Q: What does r²SCAN give for a neutral vacant Se site (Va_Se) (site 3 of 6) in monoclinic W₃TaS₂Se₆ [Pm] (24-atom supercell, elemental reference states) (remark: doubtful: it includes the strain energy of another functional's geometry)?
A: The E_form is 2.50 eV.

Q: What does HSE06 give for orthorhombic PtKCsTe₂ [Imm2]?
A: The direction-averaged hole mass m_h (harmonic mean) is 0.660 m_e, the Voigt–Reuss–Hill shear modulus is 7.56 GPa, the Hill-averaged Young's modulus is 20.40 GPa, the Poisson's ratio (Voigt–Reuss–Hill average) is 0.349, the longitudinal acoustic velocity (polycrystalline average) is 2.394 km/s and the transverse sound velocity v_t of the polycrystalline aggregate is 1.154 km/s.